First-principles data

BEEF-vdW on rescaled rev-vdW-DF2 geometries run on single Zn-for-Ru substitution in the uppermost atomic plane of Ru(10-10) (remark: the same calculation in rev-vdW-DF2 missed its lab check on pure metals) finished: substitution energy E_sub (Zn on the Ru site, elemental solid reference states) = -0.99 eV, E_seg (vs. equivalent site 4.6 Å deep, negative when this site is preferred) = -1.43 eV
r2SCAN+rVV10 on rescaled rev-vdW-DF2 geometries run on one silicon atom replacing a host atom in the outermost atomic plane of the stepped (211) face of rhodium (remark: the same calculation in rev-vdW-DF2 missed its lab check on pure metals; the slab may have a lower magnetic state) finished: substitution energy E_sub (Si on the Rh site, elemental solid reference states) = -2.42 eV, E_seg (vs. equivalent site 4.5 Å deep, negative when this site is preferred) = -1.21 eV
BEEF-vdW on rescaled rev-vdW-DF2 geometries run on Ti in place of one Si atom 0.6 Å below the Si-terminated hexagonal MoSi2(10-11) surface (remark: the same calculation in rev-vdW-DF2 missed its lab check on pure metals) finished: substitution energy E_sub (Ti on the Si site, elemental solid reference states) = -0.01 eV, E_seg (vs. equivalent site 4.5 Å deep, negative when this site is preferred) = -0.58 eV
RPBE on rescaled rev-vdW-DF2 geometries run on PtSi(011) slab with one P atom substituted at the Pt site 1.0 Å below its Si-terminated surface, axes b < a < c, P relaxes off the site (remark: the same calculation in rev-vdW-DF2 missed its lab check on pure metals) finished: substitutional incorporation energy (P source: gaseous PH3 minus 3/2 H2, Pt sink: crystalline Pt) = 1.58 eV, E_seg (vs. equivalent site 4.0 Å deep, negative when this site is preferred) = -1.12 eV
rev-vdW-DF2 run on single Mg-for-Al substitution 4.2 Å under the mixed Al–Ni termination of NiAl(110) (remark: this method missed its lab check on pure metals) finished: substitution energy E_sub (Mg on the Al site, elemental solid reference states) = 0.86 eV
r2SCAN+rVV10 on rescaled rev-vdW-DF2 geometries run on Cl in place of one N atom 2.4 Å below the N-terminated ε-TaN(10-11) surface (remark: the same calculation in rev-vdW-DF2 missed its lab check on pure metals; metastable, as the impurity lies over 1 eV lower away from the site) finished: substitution energy (Cl taken from gaseous HCl minus ½ H2, N returned to gaseous NH3 minus 3/2 H2) = 5.56 eV, E_seg (vs. equivalent site 4.8 Å deep, negative when this site is preferred) = -0.33 eV
BEEF-vdW on rescaled rev-vdW-DF2 geometries run on Ge in place of one Mo atom 5.2 Å below the Mo(111) surface (remark: the same calculation in rev-vdW-DF2 missed its lab check on pure metals) finished: substitution energy E_sub (Ge on the Mo site, elemental solid reference states) = 0.45 eV
r2SCAN+rVV10 on rescaled rev-vdW-DF2 geometries run on single F-for-Al substitution 2.1 Å under the mixed Al–Ru termination of RuAl(110) (remark: the same calculation in rev-vdW-DF2 missed its lab check on pure metals; the slab may have a lower magnetic state) finished: E_sub (F from HF(g) − ½H2(g), Al to Al(s)) = 5.72 eV, E_seg (vs. equivalent site 4.2 Å deep, negative when this site is preferred) = -0.19 eV
rev-vdW-DF2 run on single S-for-Al substitution 2.1 Å under the mixed Al–Co termination of CoAl(110) (remark: this method missed its lab check on pure metals) finished: S_Al defect formation energy with chemical potentials from gas-phase H2S minus H2 for S and the elemental solid for Al = 1.36 eV, E_seg (vs. equivalent site 4.1 Å deep, negative when this site is preferred) = -0.80 eV
RPBE on rescaled rev-vdW-DF2 geometries run on Pt in place of one W atom 4.4 Å below the W(110) surface (remark: the same calculation in rev-vdW-DF2 missed its lab check on pure metals) finished: substitution energy E_sub (Pt on the W site, elemental solid reference states) = 0.87 eV
rev-vdW-DF2 run on single manganese atom substituted into the iridium lattice 1.8 Å beneath the (100) face (remark: this method missed its lab check on pure metals; the real surface reconstructs, unlike this one) finished: substitutional formation energy referenced to a free Mn atom and solid Ir = -4.62 eV, E_seg (vs. equivalent site 3.8 Å deep, negative when this site is preferred) = -0.24 eV
r2SCAN+rVV10 on rescaled rev-vdW-DF2 geometries run on Ru_Cu in CuAl2(001) (θ phase, Al-terminated, site depth 3.5 Å) (remark: the same calculation in rev-vdW-DF2 missed its lab check on pure metals) finished: substitution energy E_sub (Ru on the Cu site, elemental solid reference states) = -0.97 eV
BEEF-vdW on rescaled rev-vdW-DF2 geometries run on carbon replacing one titanium atom 4.2 Å below the silicon-terminated (021) face of C49-TiSi2, axes a < c < b, C relaxes off the site (remark: the same calculation in rev-vdW-DF2 missed its lab check on pure metals; the real surface would probably be partly covered by its own adatoms) finished: C-on-Ti formation energy E_form (chemical potentials: gas-phase CH4 − 2 H2 for C, elemental solid for Ti) = 5.53 eV, E_seg (vs. equivalent site 4.5 Å deep, negative when this site is preferred) = -0.16 eV
rev-vdW-DF2 run on one bromine atom incorporated on the silicon sublattice of NiSi at 4.9 Å below the Ni/Si-terminated (111) face, axes b < a < c (remark: this method missed its lab check on pure metals) finished: E_sub (Br from HBr(g) − ½H2(g), Si to Si(s)) = 3.02 eV
r2SCAN+rVV10 on rescaled rev-vdW-DF2 geometries run on Cl in place of one Si atom in the top plane of the Ru/Si-terminated CsCl-type RuSi(110) surface, Cl relaxes off the site (remark: the same calculation in rev-vdW-DF2 missed its lab check on pure metals) finished: E_sub (Cl from HCl(g) − ½H2(g), Si to Si(s)) = 0.62 eV, E_seg (vs. equivalent site 4.2 Å deep, negative when this site is preferred) = -4.73 eV
rev-vdW-DF2 run on one antimony atom incorporated on the scandium sublattice of Al3Sc at 2.6 Å below the Al/Sc-terminated (111) face, Sb relaxes off the site (remark: this method missed its lab check on pure metals) finished: substitutional incorporation energy (Sb source: gaseous SbH3 minus 3/2 H2, Sc sink: crystalline Sc) = 1.11 eV, E_seg (vs. equivalent site 4.9 Å deep, negative when this site is preferred) = -1.15 eV
BEEF-vdW on rescaled rev-vdW-DF2 geometries run on single Pt-for-Nb substitution in the uppermost atomic plane of Nb(110) (remark: the same calculation in rev-vdW-DF2 missed its lab check on pure metals) finished: substitution energy E_sub (Pt on the Nb site, elemental solid reference states) = -1.77 eV, E_seg (vs. equivalent site 4.6 Å deep, negative when this site is preferred) = 0.00 eV
RPBE on rescaled rev-vdW-DF2 geometries run on single antimony atom substituted into the tantalum lattice 2.2 Å beneath the (110) face (remark: the same calculation in rev-vdW-DF2 missed its lab check on pure metals) finished: substitutional incorporation energy (Sb source: gaseous SbH3 minus 3/2 H2, Ta sink: crystalline Ta) = -0.60 eV, E_seg (vs. equivalent site 4.6 Å deep, negative when this site is preferred) = 0.54 eV
rev-vdW-DF2 run on single Al-for-Co substitution 3.8 Å under the mixed Co–Si termination of CoSi2(110) (remark: this method missed its lab check on pure metals) finished: incorporation energy of Al in place of Co with respect to crystalline Al and ferromagnetic crystalline Co = 2.36 eV
RPBE on rescaled rev-vdW-DF2 geometries run on one Mo atom filling a single Si vacancy in the uppermost plane of the Co/Si-terminated CoSi (100) facet (remark: the same calculation in rev-vdW-DF2 missed its lab check on pure metals; the clean slab may be magnetic) finished: substitution energy E_sub (Mo on the Si site, elemental solid reference states) = 1.88 eV
RPBE on rescaled rev-vdW-DF2 geometries run on F in place of one N atom 2.1 Å below the TiN(100) surface (remark: the same calculation in rev-vdW-DF2 missed its lab check on pure metals; magnetic, but relaxed without spin) finished: substitution energy (F taken from gaseous HF minus ½ H2, N returned to gaseous NH3 minus 3/2 H2) = 2.19 eV, E_seg (vs. equivalent site 4.3 Å deep, negative when this site is preferred) = 0.76 eV
BEEF-vdW on rescaled rev-vdW-DF2 geometries run on TaSi2(10-12) slab with one Zn atom substituted at the Ta site 4.2 Å below its Si-terminated surface (remark: the same calculation in rev-vdW-DF2 missed its lab check on pure metals) finished: substitution energy E_sub (Zn on the Ta site, elemental solid reference states) = 3.75 eV
rev-vdW-DF2 run on substitutional O on the Rh site 0.5 Å below the Si-terminated (011) surface of MnP-type RhSi, axes b < a < c, O relaxes off the site (remark: this method missed its lab check on pure metals) finished: O_Rh defect formation energy with chemical potentials from gas-phase H2O minus H2 for O and the elemental solid for Rh = 1.26 eV, E_seg (vs. equivalent site 3.3 Å deep, negative when this site is preferred) = -1.13 eV
rev-vdW-DF2 run on H in place of one Ir atom 2.3 Å below the Al/Ir-terminated IrAl(110) surface, H sits at the side of the vacancy, whose formation is included (remark: this method missed its lab check on pure metals) finished: substitution energy (H taken from gaseous ½ H2, Ir returned to solid Ir) = 1.58 eV, E_seg (vs. equivalent site 4.4 Å deep, negative when this site is preferred) = -0.30 eV